Calculated properties

NdPt3 (Pm-3m, #221) by DFT-PBEsol → formation enthalpy -0.81 eV/atom